gas-phase oxidative addition WCp2 + PH3 → WH(PH2)Cp2 by ωB97X-D3(BJ) → Hirshfeld charge on W in the product 0.21 e